First-principles data

r²SCAN run on gold (Au) (Fm-3m), Ca_Au at the unstable stacking fault along the 1/6[11-2] slip path on (111) finished: Bader charge of Ca at the site nearest the fault plane = 1.41 e, nearest-neighbor distance of Ca on the site nearest the fault plane = 2.927 Å, Bader charge on Ca in the bulk-like region far from the fault = 1.40 e, dNN(Ca) far from the fault = 2.95 Å, relaxation volume Ω_rel in the bulk-like region distant from the fault = 6.9 Å³